Computed values

Q: What does r2SCAN+rVV10 give for GaMe3 adsorbed on bare α-quartz SiO2(0001), closed by siloxane bridges (molecularly adsorbed at 0.70 per nm²) (remark: not checked against measurements)?
A: The adsorption energy (negative if bound) is -0.49 eV.

Task: estimate the r2SCAN+rVV10 result for aniline adsorbed on amorphous Si2N2O with 1.7 NH2, 3.4 OH and 3.4 NH per nm² (coverage 0.85 per nm², intact) (remark: not checked against measurements; one small patch, and a learned potential made the glass; the surface is metastable, as it has a lower form).
Answer: adsorption energy (negative if bound) -0.83 eV

Task: estimate the rev-vdW-DF2//r2SCAN+rVV10 result for SiH2I2 adsorbate on a fluorinated α-Al2O3(0001) slab, 15.3 bridging F atoms/nm² (molecularly adsorbed at 0.73 per nm²) (remark: not checked against measurements).
Answer: adsorption energy (negative if bound) -0.30 eV

Q: What does rev-vdW-DF2//r2SCAN+rVV10 give for SiHMe3 adsorbed on hydroxylated monoclinic ZrO2(-111), with 4.5 bridging OH per nm² (molecularly adsorbed at 0.75 per nm²) (remark: not checked against measurements)?
A: The adsorption energy (negative if bound) is -0.60 eV.

Task: estimate the RPA@PBEsol//r2SCAN+rVV10 result for H2S adsorbed on amorphous HfO2 with 6.7 OH per nm² (coverage 0.84 per nm², intact) (remark: not checked against measurements; one small patch, and a learned potential made the glass).
Answer: adsorption energy (negative if bound) -0.49 eV

Q: What does RPBE-D3//r2SCAN+rVV10 give for SiH2(NMe2)2 adsorbed on bare anatase TiO2(101) (molecularly adsorbed at 0.86 per nm²) (remark: not checked against measurements; partly dissociated, with a bond stretched by over 18%)?
A: The adsorption energy (negative if bound) is -1.37 eV.

Task: estimate the rev-vdW-DF2 result for Al(C2H5)3 adsorbed on Al-terminated θ-CuAl2(001) precovered with 2.2 dmap per nm² (1.83 nm² cell, dmap: 1-dimethylamino-2-propoxide) (remark: this method missed its lab check on clean surfaces; the surface itself rearranges; it may split as it lands).
Answer: adsorption energy (negative if bound) -1.06 eV

Q: What does RPBE-D3//r2SCAN+rVV10 give for SiHCl3 adsorbed on the fluorinated wurtzite ZnO(10-10) surface with a surface F density of 11.9 nm⁻² (molecularly adsorbed at 0.75 per nm²) (remark: not checked against measurements; the surface is metastable, as it has a lower form; at best metastable, as a reacted form is lower in r2SCAN+rVV10)?
A: The adsorption energy (negative if bound) is -0.34 eV.